MgHgSeTe (Pmm2, #25); PET-OMat-S (machine-learned potential); V/N: 32.1 Å3/atom
TaW$_3$S$_8$ (P$\bar{6}$m2, #187); LDA (remark: doubtful); density of states within about 0.4 eV of the Fermi energy: 0.184 states/eV per atom
PbCd3S4 (Pm), +2.25% biaxial strain in the (001) plane; PBEsol; V/N: 26.7 Å3/atom
La2Ni4Sb2CN (C2/m), -1.5% uniaxial strain along [010]; HSE06; V/N: 16.4 Å3/atom